| Formula | Symmetry | System | Theory | Remark | Result |
|---|---|---|---|---|---|
| alpha-quartz SiO2 | P3221 | point defect B_i, spin-polarized, total moment 0 μB at charge state +1 and 1 μB at charge state 0, not the lowest-energy structure but a metastable one at charge state +1 | HISS | one charge is never the lowest (negative U) | mass-weighted displacement ΔQ between the charge states (+1/0) 3.93 amu^½ Å; largest displacement of an atom between the charge states (+1/0) 0.49 Å |
| a-InGaZnO (In:Ga:Zn = 1:3:6) | - | In atom (bonded to 6 O; 3.27 Å from the defect) at interstitial H (charge -1; as H on metal; nearest metals Zn at 1.6 Å, Zn at 1.8 Å, Ga at 2.5 Å, Zn at 3.1 Å and In at 3.2 Å) | r²SCAN | such values missed their lab check, which had only other elements; a learned potential made the glass; usually not the lowest form at this charge | quadrupole coupling C_Q of ¹¹⁵In -114 MHz; field-gradient asymmetry η 0.43 |
| fluorinated monoclinic HfO2(-111), with 18.3 F per nm² | - | ligand transfer F* + HBr → Br* + HF, which hands Br to a top Hf atom (originally bonded to 5 F and 3 O), 1.31 nm² cell | rev-vdW-DF2//r²SCAN+rVV10 | not checked against measurements; a surface atom is also pulled from its site; other bonds change too; the starting site has a lower form; the surface is metastable, as it has a lower form | reaction energy (from the separated reactants to the adsorbed products, before desorption) -0.11 eV |
| Nb2N | P-31m | point defect Cl_i, alternative local-minimum site for Cl (6 Nb, 1 N neighbours, host N displaced off lattice), 2.07 Å from the nearest ideal Nb position | r²SCAN | - | shortest Cl-Nb distance 2.32 Å; shortest Cl-N distance 2.78 Å; distance of Cl from the nearest vacated N site 2.3 Å |